formula; symmetry; system; theory; remark; result
Zr3Al; Pm-3m; Al_Zr; PBEsol + dilute-defect thermodynamics; not checked against measurements; "effective defect formation energy E_f,eff from the local Arrhenius slope of concentration at 300 °C, stoichiometric compound 0.88 eV; E_f^eff (300 °C, 0.2 at.% excess Al) 0.00 eV; E_f^eff (300 °C, 0.2 at.% excess Zr) 1.76 eV"
titanium trialuminide (Al3Ti); I4/mmm; Ti_i, Ti–Al split dumbbell centred on an Al site, aligned close to ⟨001⟩, Al3Ti-type (D0_22) structure; RPBE + dilute-defect thermodynamics; not checked against measurements; "effective defect formation energy E_f,eff from the local Arrhenius slope of concentration at 300 °C, stoichiometric compound 4.37 eV; E_f^eff (300 °C, 0.2 at.% excess Al) 5.28 eV; E_f^eff (300 °C, 0.2 at.% excess Ti) 3.44 eV"
calcium disilicide (CaSi2); R-3m; V_Si, site of multiplicity 6 and symmetry 3m, lowest such form found; r2SCAN + dilute-defect thermodynamics; this method missed its lab check on diffusion in compounds; "effective defect formation energy E_f,eff from the local Arrhenius slope of concentration at 300 °C, stoichiometric compound 0.99 eV; E_f^eff (300 °C, 0.2 at.% excess Ca) 0.00 eV; E_f^eff (300 °C, 0.2 at.% excess Si) 1.48 eV"
titanium monosilicide (TiSi); Pnma; Si_Ti; r2SCAN + dilute-defect thermodynamics; "not checked against measurements; uses lower magnetic states in which it wasn't relaxed"; "effective defect formation energy E_f,eff from the local Arrhenius slope of concentration at 300 °C, stoichiometric compound 3.70 eV; E_f^eff (300 °C, 0.2 at.% excess Si) 0.00 eV; E_f^eff (300 °C, 0.2 at.% excess Ti) 7.07 eV"
Re2Al; I4/mmm; V_Re; RPBE + dilute-defect thermodynamics; the same calculation in r2SCAN missed its lab check on diffusion in compounds; "effective defect formation energy E_f,eff from the local Arrhenius slope of concentration at 300 °C, stoichiometric compound 2.42 eV; E_f^eff (300 °C, 0.2 at.% excess Al) 1.98 eV; E_f^eff (300 °C, 0.2 at.% excess Re) 2.87 eV"
TiSi2; Cmcm; Ti on Si's site, site of multiplicity 4 and symmetry m2m, lowest such form found; PBEsol + dilute-defect thermodynamics; not checked against measurements; "effective defect formation energy E_f,eff from the local Arrhenius slope of concentration at 300 °C, stoichiometric compound 2.26 eV; E_f^eff (300 °C, 0.2 at.% excess Si) 3.83 eV; E_f^eff (300 °C, 0.2 at.% excess Ti) -0.01 eV"
Al2La; Fd-3m; Al on La's site; PBEsol + dilute-defect thermodynamics; not checked against measurements; "effective defect formation energy E_f,eff from the local Arrhenius slope of concentration at 300 °C, stoichiometric compound 1.48 eV; E_f^eff (300 °C, 0.2 at.% excess Al) 0.00 eV; E_f^eff (300 °C, 0.2 at.% excess La) 3.43 eV"
PtAl; P213; interstitial Al, in an open site, not as a dumbbell, lowest such form found; PBEsol + dilute-defect thermodynamics; not checked against measurements; "effective defect formation energy E_f,eff from the local Arrhenius slope of concentration at 300 °C, stoichiometric compound 5.11 eV; E_f^eff (300 °C, 0.2 at.% excess Al) 3.96 eV; E_f^eff (300 °C, 0.2 at.% excess Pt) 5.89 eV"
CuAl; C2/m; Cu_i, in an interstitial hole, non-split, lowest formation energy among the sites found, unit cell with beta = 125 deg; PBEsol + dilute-defect thermodynamics; not checked against measurements; "effective defect formation energy E_f,eff from the local Arrhenius slope of concentration at 300 °C, stoichiometric compound 0.54 eV; E_f^eff (300 °C, 0.2 at.% excess Al) 0.83 eV; E_f^eff (300 °C, 0.2 at.% excess Cu) 0.34 eV"
Al3Li; Pm-3m; Al_i, Al-Al split interstitial at an Al site, axis close to ⟨001⟩; r2SCAN + dilute-defect thermodynamics; not checked against measurements; "effective defect formation energy E_f,eff from the local Arrhenius slope of concentration at 300 °C, stoichiometric compound 2.49 eV; E_f^eff (300 °C, 0.2 at.% excess Al) 2.46 eV; E_f^eff (300 °C, 0.2 at.% excess Li) 2.51 eV"
HfAl; Cmcm; Al vacancy; r2SCAN + dilute-defect thermodynamics; this method missed its lab check on diffusion in compounds; "effective defect formation energy E_f,eff from the local Arrhenius slope of concentration at 300 °C, stoichiometric compound 2.27 eV; E_f^eff (300 °C, 0.2 at.% excess Al) 2.94 eV; E_f^eff (300 °C, 0.2 at.% excess Hf) 1.60 eV"
Ru2Al3; I4/mmm; V_Al, multiplicity 2, point symmetry D_4h; PBEsol + dilute-defect thermodynamics; "the same calculation in r2SCAN missed its lab check on diffusion in compounds; uses lower magnetic states in which it wasn't relaxed"; "effective defect formation energy E_f,eff from the local Arrhenius slope of concentration at 300 °C, stoichiometric compound 3.66 eV; E_f^eff (300 °C, 0.2 at.% excess Al) 4.39 eV; E_f^eff (300 °C, 0.2 at.% excess Ru) 2.92 eV"